PBEsol gives In2PbI5Cl in P1 a K0 of 11 GPa.
r2SCAN+D3(BJ)-ATM gives Ag5Sn in R32 (+3.6% biaxial strain in the (10-10) plane) a DOS near EF (about ±0.2 eV) of 0.245 states/eV per atom, a total energy per atom referenced to zero strain of 18.28 meV atom⁻¹ and a mean in-plane normal stress in the tension-positive convention of 4.425 GPa.
rSCAN predicts that NaTe in C2/m (remark: doubtful: the cell isn't fully relaxed) has a V/N of 30.8 A^3/atom.
PBEsol predicts that Ga4AlP4As in Imm2 (-1.6% biaxial strain in the (010) plane) has a V/N of 20.2 A^3/atom.
SCAN gives Ba2TiSnO6 in Fm-3m a V/N of 13.4 A^3/atom.
SCAN predicts that SeTe2 in P1 (+1% biaxial strain in the (001) plane, other dimensions held) has a computed bandgap energy of 0.66 eV.
PET-OMat-S+D3(BJ) (machine-learned potential) predicts that BaTiP2S8 in P-3 has a K0 of 39 GPa.
r²SCAN predicts that NaTl3Br4 in Cmmm (+1% uniaxial strain along [010]) has a total energy per atom referenced to zero strain of 0.436 meV atom⁻¹ and a σ_uniaxial (tensile > 0) of 0.393 GPa.
r²SCAN predicts that lanthanum diarsenide in P2_1/m has a ΔHf of -1.15 eV/atom.
HISS gives Sr2BaAl in P4mm (on the lattice of Sr2CaAl) (remark: without LO-TO splitting) a highest optical phonon frequency at Γ of 198 cm⁻¹.
r²SCAN predicts that TiSn3C4 in P3m1 has a V/N of 15.4 A^3/atom.
HISS gives delta′-niobium nitride in P6_3/mmc (+0.75% uniaxial strain along [1-100]) (remark: without LO-TO splitting) a highest optical phonon frequency at Γ of 720 cm⁻¹.
HSEsol+SOC gives Sc3Zn2Ga in P-3m1 (+1.6% biaxial strain in the (0001) plane, other dimensions held) a DOS near EF (about ±0.2 eV) of 0.510 states/eV per atom, a total energy per atom referenced to zero strain of 6.716 meV atom⁻¹ and a mean in-plane normal stress in the tension-positive convention of 3.449 GPa.
HISS+SOC predicts that Cs2SnCl2I2 in I4/mmm has a lowest zone-centre optic mode frequency (negative when imaginary) of -100.5 cm⁻¹.
HSE06 gives In3NAs2 in P3m1 (+2% biaxial strain in the (10-10) plane) a computed bandgap energy of 0.00 eV.
r2SCAN+D3(BJ)-ATM predicts that BaSrHfPtO6 in Cm has a computed bandgap energy of 2.22 eV.